DFT results

- CaLuC4 (#12): r²SCAN volumetric mass density 5.18 g cm⁻³, cohesive energy per atom 6.37 eV per atom, density of states at the Fermi energy 0.15 per eV per atom
- calcium zirconate (No. 161): r²SCAN volumetric mass density 4.50 g cm⁻³, cohesive energy per atom 6.84 eV per atom [measured: CaZrO3 (perovskite type, Pnma): density = 4.621 g/cm³ (X-ray cell volume)]
- triclinic copper tungstate (No. 2): r²SCAN volumetric mass density 7.74 g cm⁻³, energy above the lowest-energy combination of other phases 2 meV atom⁻¹, cohesive energy per atom 5.65 eV per atom [measured: density = 7.5 g/cm³ (298 K)]
- CaDyReH$_{6}$ (No. 216): r²SCAN volumetric mass density 7.17 g cm⁻³, energy above the lowest-energy combination of other phases -82 meV atom⁻¹